First-principles data

Q: What does HSE give for Ta_Zr–Hf_Zr in monoclinic ZrO₂ (charge 0, spin 1/2, about C1 symmetry, nucleus: Zr with 7 O at 2.05 to 2.29 Å, 3.44 Å from the atom with the most spin) (remark: not checked against measurements)?
A: The quadrupole coupling eQVzz/h of ⁹¹Zr is -22.5 MHz and the field-gradient asymmetry η is 0.13.